Fe4N (Pm-3m), on the lattice of V4N by DFT-PBEsol => net magnetic moment μ 2.1 μB per atom; vs experiment: unstrained Fe4N (Pm-3m): saturation moment per atom = 1.78 μB
Pd₃FeZr₂ (R-3m) by DFT-PBEsol => net magnetic moment μ 0.3 μB per atom
Fe9PtNi2 (P4/mmm), at 10 GPa by DFT-PBEsol => net magnetic moment μ 1.3 μB per atom
sarcopside-type Ni₃P₂O₈, external pressure of 6 GPa by DFT-PBEsol => net magnetic moment μ 0.5 μB per atom
HfFe₂SrO₆ (R3), (0001) biaxial strain, ε_∥ = +3%, ε_⊥ = 0 by DFT-PBE => net magnetic moment μ 0.0 μB per atom
half-Heusler PdMnSb, ferromagnetic order by AM05 => net magnetic moment μ 1.4 μB per atom; vs experiment: PdMnSb (C1b, F-43m): saturation moment per atom = 1.32 μB
VNb₂N₃ (Immm), external pressure of 3 GPa by BLYP => net magnetic moment μ 0.2 μB per atom
CrTlO₂F₂ (P2₁/m) by PBE+U => net magnetic moment μ 0.0 μB per atom